DFT results

Ca2SrWO6 in C2/m by GGA-PBEsol -> heat of formation -2.79 eV per atom